{"compound": "gaseous WO2I2", "method": "ωB97X-D3(BJ)", "dipole moment [D]": 2.46}